Simulation summary

Within SevenNet-0+D3(BJ) (machine-learned potential), CaPbHf<sub>2</sub>O<sub>6</sub> [Pmm2] is found to have a volume of 14.0 Å³/atom. gamma-MoC [P-6m2] was studied in DFT (PBE), where its volume equals 10.4 Å³/atom.